1. ordered In0.5Ga0.5As, Ga recoil, CuAu-ordered zinc blende structure, bonded to 4 As, 144-atom cell at 0 K, kicked about 3° off [001], 55° from pointing at a bonded neighbour, on a line that passes 1.9 Å from the As atom 4.6 Å ahead, one trajectory after a recoil of 14.3 eV: r2SCAN molecular dynamics potential energy relative to the perfect crystal at 58.21 fs 5.58 eV, potential energy relative to the perfect crystal at 88.92 fs 9.50 eV, potential energy relative to the perfect crystal at 128.84 fs 9.53 eV, potential energy relative to the perfect crystal at 198.32 fs 10.98 eV, potential energy relative to the perfect crystal at 295.82 fs 9.18 eV, potential energy relative to the perfect crystal at 434.85 fs 9.10 eV